r2SCAN+rVV10 run on a-SiO2 with 4.1 surface OH sites per nm², etch step (*O)Si(OH)3 + H2O(g) → *OH + Si(OH)4(g) (H2O breaking the last Si-O back bond; once the site has reacted with 2 H2O), scission of the 1.63 Å bond at the Si with starting Si-O bonds of 1.61, 1.61, 1.63 and 1.65 Å, in-plane cell area 1.45 nm² (remark: this method missed its lab check on barriers; one patch of a glass that a learned potential made; one site of one small amorphous model; the surface is metastable, as it has a lower form) finished: activation barrier relative to the adsorbed reactants = 1.53 eV, E(TS) − E(separated reactants) = 0.82 eV, E(TS) − E(adsorbed products) = 1.34 eV
ωB97M-V//r2SCAN+rVV10 run on Si0.5Ge0.5(100)-(2×1), with one Cl on each dimer atom, reaction Cl* + Ge2H6 → H* + GeH2(GeH3)Cl, 1.22 nm² cell (remark: r2SCAN+rVV10 missed its lab check on barriers; a lower path may exist; a lower, reacted state exists; one random arrangement of the alloy) finished: activation energy from the adsorbed state = 1.49 eV
rev-vdW-DF2//r2SCAN+rVV10 run on Cu2O(100) with 5.6 bridging OH per nm² (a model of copper's native oxide), reaction butanal → C4H7O* + H* (as an enolate), 1.43 nm² cell (remark: r2SCAN+rVV10 missed its lab check on barriers; a lower path may exist) finished: activation energy from the adsorbed state = 1.50 eV, apparent barrier (transition state vs. separated reactants) = 0.87 eV
rev-vdW-DF2//r2SCAN+rVV10 run on clean TiN(100) surface, reaction [C5H7O2]* + MoF6 → F* + [C5H7O2]MoF5* at a full inhibitor layer of acetylacetone (enol) (bound by Hacac → C5H7O2* + ½ H2; 3.4 per nm²), cell footprint 1.78 nm² (remark: not checked against measurements; from a constrained structure, not a true saddle; its electronic state is in doubt; the adsorbed precursor is ionized, so this holds only at about one per cell) finished: activation energy from the adsorbed state = 3.19 eV
HSE06-D3(BJ)//r2SCAN+rVV10 run on adsorbate-free wurtzite-type ZnO(10-10), etch step CF4(g) → CF3 (on 1 O) + F (on 2 Zn) (CF4 breaking its C-F bond), computational cell spanning 1.34 nm² in the surface plane (remark: not checked against measurements) finished: activation barrier relative to the adsorbed reactants = 2.51 eV, E(TS) − E(separated reactants) = 2.28 eV, reverse activation energy = 3.76 eV, overall energy barrier (largest rise from any state to a later one) = 2.51 eV
rev-vdW-DF2//r2SCAN+rVV10 run on amorphous Al2O3 film surface with an areal OH density of 7.2/nm², reaction O-H* + SiHCl3 → O-SiCl3* + H2, cell footprint 1.11 nm² (remark: r2SCAN+rVV10 missed its lab check on barriers; a higher saddle may lie on the way; includes a surface proton's move; one patch of a glass that a learned potential made; other bonds change too; the slab has a lower form) finished: activation energy from the adsorbed state = 0.65 eV
optB88-vdW//r2SCAN+rVV10 run on OH-covered wurtzite CoO(0001) (5.7 bridging OH/nm²) as a model for the native oxide on Co, reaction OH* + H2 → H* + H2O, cell footprint 1.40 nm² (remark: r2SCAN+rVV10 missed its lab check on barriers; this method nearly closes the oxide's gap) finished: activation energy from the adsorbed state = 0.32 eV, apparent barrier (transition state vs. separated reactants) = 0.24 eV
rev-vdW-DF2//r2SCAN+rVV10 run on clean Ru(0001), reaction TiCl3* → TiCl2* + Cl* (further dissociation; following TiCl4 → TiCl3* + Cl*; the grafted Ti is bonded to three Ru of the surface), cell cross-section 1.01 nm² parallel to the surface (remark: not checked against measurements; a higher saddle may lie on the way; the saddle covers only a later part of the step) finished: forward barrier from the beginning of the reaction path = 0.12 eV, reverse activation energy = 0.23 eV, overall energy barrier (largest rise from any state to a later one) = 0.12 eV
rev-vdW-DF2//r2SCAN+rVV10 run on clean Si(111)-2×2 with adatoms, reaction H2O(g) → OH* + H* (dissociative adsorption; OH goes to the Si adatom and H to the Si rest atom) at an adatom and the nearest rest atom (bare Si and bare Si), 1.54 nm² cell (remark: r2SCAN+rVV10 missed its lab check on barriers) finished: energy barrier relative to the adsorbed reactants = 0.17 eV, ΔE‡ relative to separated reactants = -0.17 eV, reverse activation energy = 2.08 eV
ωB97M-V//r2SCAN+rVV10 run on AlN(0001) with 3/4 ML NH2 and 1/4 ML NH3 on the top-layer Al atoms, reaction N-H* + MoO2Cl2 → N-MoOCl2(OH)*, cell footprint 1.00 nm² (remark: r2SCAN+rVV10 missed its lab check on barriers; a higher saddle may lie on the way; includes a surface proton's move; other bonds change too; the polar slab has an unscreened field) finished: activation energy from the adsorbed state = 0.53 eV
RPBE//r2SCAN+rVV10 run on otherwise bare Si(001)-(2×1), reaction Cl* + H* → HCl(g) (recombinative desorption) at the two atoms of one dimer (Si-Cl and Sn-H), cell cross-section 2.36 nm² parallel to the surface (remark: r2SCAN+rVV10 missed its lab check on barriers) finished: forward reaction barrier, E_a,fwd = 1.65 eV, reverse activation barrier measured from the adsorbed final state = 0.20 eV, overall activation energy, largest rise from any state to a later one, with desorption included = 1.65 eV
rev-vdW-DF2//r2SCAN+rVV10 run on otherwise clean Si(001)-2×1, with one P atom in the nearest like top site that isn't bonded to the site, reaction BH2* → BH* + H* (decomposition of an adsorbed fragment; the group's H moves to a surface Si atom that is three or more bonds from its site, and its B atom bonds to a surface Si atom that is two bonds from its site) at the two atoms of one dimer (Si-BH2 and Si-H), 2.36 nm² cell (remark: r2SCAN+rVV10 missed its lab check on barriers; a bare dimer is flat rather than buckled in some state; its electronic state is in doubt; the surface rearranged as it relaxed) finished: forward reaction barrier, E_a,fwd = 1.78 eV, reverse activation energy = 2.01 eV